With r²SCAN+rVV10, we obtain for SrPtSb (101̄0) [P6̄m2, #187] (terminated by a half-occupied layer of Sr over Sb) a work function Φ of 3.06 eV.
Calculations on Y₅Al₄ (001) [C2/m, #12] (terminated by Al over Y) with r²SCAN yield a work function Φ of 3.38 eV.
With r²SCAN, we obtain for RhAu₂Zn₃ (001) [P4/mmm, #123] (terminated by Zn over Rh) a work function Φ of 3.62 eV.
Calculations on VCoB₃ (110) [Cmcm, #63] (terminated by V over Co) with r²SCAN yield a work function Φ of 4.35 eV.